We ran r²SCAN on Hf4InN3 in P63/mmc, hexagonal and found that its K0 is 198 GPa.
We ran r²SCAN on Hf5InLa3S10Se3 in C2/m, monoclinic and found that its K0 is 50 GPa.